amorphous Ga-Zn oxide (Ga:Zn = 5:1), Ga atom (bonded to 5 O; 3.39 Å from the defect) at an O vacancy with one H 2.1 Å away (charge -1; as H on metal; the missing O was bonded to 3 Ga; the metals nearest to the vacant site are Ga at 1.5 Å, Ga at 1.6 Å, Ga at 2.1 Å, Ga at 3.2 Å and Zn at 3.3 Å) | r2SCAN (remark: not checked against measurements; a learned potential made the glass; metals trap two of the electrons; without the cell's charged background, about 0.2 eV higher per unit of positive charge; with the core hole its sign may differ) | initial-state contribution to the Ga 1s binding energy shift from the average over Ga atoms in the defect-free film -0.20 eV | Ga 1s BE shift (initial state only, same atom, defective minus pristine) -0.07 eV